DFT results

formula	space group	theory	zero-frequency electronic refractive index	optical dielectric constant	refractive index at a wavelength of 589 nm	static electronic birefringence	birefringence at 589 nm	lowest photon energy with direct absorption coefficient α_dir ≥ 1 μm⁻¹ [eV]
monoclinic PuPdHg2O6	C2/m, #12	r2SCAN shifted to the HSE06 gap	2.72	7.40	3.37	0.365	0.560	2.01